monoclinic Cu5Sb in C2/m | r²SCAN | smallest interatomic separation 2.487 Å
monoclinic IrBi2 in C2/m | GGA-PBEsol | smallest interatomic separation 2.759 Å
monoclinic Au4Sn2Bi3 in C2/m | r²SCAN | smallest interatomic separation 2.785 Å
monoclinic MoAs2 in C2/m | r²SCAN | smallest interatomic separation 2.439 Å